First-principles data

BaTiN2 (space group No. 129), neutral H in an interstitial position (H_i), 32-atom cell by hybrid DFT (HSE06) → calculated largest energy gap near the Fermi level 1.434 eV, calculated occupied-unoccupied gap 0.000 eV